GaAs (space group F-43m), ordered alloy with Si on 1 of 8 As sites, neutral Ga8As7Si cell of symmetry F-43m, in shear on (111) along [11-2], other stresses relaxed; r2SCAN meta-GGA (remark: on a k-mesh that may miss the band edges); calculated band gap at 17.5% shear strain (highest occupied to lowest unoccupied level, zero if the dopant adds carriers) 0.00 eV; calculated band gap at 21% shear strain (highest occupied to lowest unoccupied level, zero if the dopant adds carriers) 0.00 eV; calculated band gap at 24.5% shear strain (highest occupied to lowest unoccupied level, zero if the dopant adds carriers) 0.00 eV; calculated band gap at 28% shear strain (highest occupied to lowest unoccupied level, zero if the dopant adds carriers) 0.00 eV; calculated band gap at 31.5% shear strain (highest occupied to lowest unoccupied level, zero if the dopant adds carriers) 0.00 eV; calculated band gap at 35% shear strain (highest occupied to lowest unoccupied level, zero if the dopant adds carriers) 0.00 eV
GeTe (space group R3m), polar rhombohedral structure, in uniaxial strain normal to (10-10), lateral lattice held; HSE06 on r²SCAN geometries (remark: on a coarse k-mesh that may miss the band edges); energy gap Eg at the strain of maximum r2SCAN stress 1.00 eV